Simulation summary

## triclinic CrWCl$_{4}$F$_{2}$ [P-1, triclinic]
r2SCAN meta-GGA results
remark: doubtful: it includes the strain energy of another functional's geometry
CrWF$_{6}$–CrWCl$_{6}$ mixing energy (R-3 endmembers as reference): -19.23 meV atom⁻¹